Calculated properties

## initially bare Pd(111), after adsorbing 7.6 Br per nm², removal of one surface atom as Pd(g), 0.79 nm² cell
RPBE//r2SCAN+rVV10 results
remark: not checked against measurements; a rebuilt layer, which a real surface needn't reach; an upper bound; its electronic state is in doubt; r2SCAN+rVV10's magnetism here may be an artefact
lowest removal energy found among the sites, with any ligands supplied by the surface: 3.15 eV

## initially bare NbN(100), after replacing 10.3 N per nm² by O, removal of one surface atom as NbO2(g), 0.78 nm² cell
RPBE//r2SCAN+rVV10 results
remark: not checked against measurements; a rebuilt layer, which a real surface needn't reach; an upper bound
lowest removal energy found among the sites, with any ligands supplied by the surface: 4.77 eV

## 4H-SiC(11-20), clean before adsorbing 29.8 F nm⁻², removal of one surface atom as SiF3(g), A = 1.07 nm² per surface cell
r2SCAN+rVV10 results
remark: not checked against measurements; a rebuilt layer, which a real surface needn't reach; an upper bound
lowest removal energy found among the sites, with any ligands supplied by the surface: 1.27 eV

## Si(111) with a full top-site F termination (one F per top Si atom) after adsorbing 3.5 F per nm², removal of one surface atom as SiF2(g), A = 1.15 nm² per surface cell
rev-vdW-DF2//r2SCAN+rVV10 results
remark: not checked against measurements; a rebuilt layer, which a real surface needn't reach; an upper bound
lowest removal energy found among the sites, with any ligands supplied by the surface: 1.91 eV

## initially bare diamond(100), with symmetric dimers (2×1), after adsorbing 11.9 HF per nm², removal of one surface atom as CF2(g), 1.01 nm² cell
HSE06//r2SCAN+rVV10 results
remark: not checked against measurements; an upper bound; r2SCAN+rVV10's magnetism here may be an artefact
lowest removal energy found among the sites, with any ligands supplied by the surface: 8.46 eV

## tetragonal SrTiO3(001) with SrO termination, initially bare, after uptake of 14.9 HCl/nm², removal of one surface atom as TiCl4(g), A = 1.21 nm² per surface cell
r2SCAN+rVV10 results
remark: not checked against measurements; a lower structure may exist; a rebuilt layer, which a real surface needn't reach; an upper bound
lowest removal energy found among the sites, with any ligands supplied by the surface: 6.67 eV

## (001)-oriented anatase-phase TiO2 with HCl adsorbed on its previously bare surface at an areal density of 3.1 nm⁻², removal of one surface atom as H2O(g), A = 1.28 nm² per surface cell
rev-vdW-DF2//r2SCAN+rVV10 results
remark: not checked against measurements; a rebuilt layer, which a real surface needn't reach; an upper bound; the starting surface has a lower form
lowest removal energy found among the sites, with any ligands supplied by the surface: 1.08 eV

## Ge(110), with one H on each top Ge atom, after replacing 6.6 H per nm² by Br, removal of one surface atom as GeBr(g), 1.36 nm² cell
HSE06//r2SCAN+rVV10 results
remark: not checked against measurements; an upper bound
lowest removal energy found among the sites, with any ligands supplied by the surface: 3.59 eV